Computed values

crystal  symmetry  case  theory  computed Eg [eV]
In3Ga4AlAs8  Pm, No. 6  -  mTASK  0.83
WRh3  P63/mmc  (10-11) surface, 12.7 Å film  r2SCAN+SOC  0.00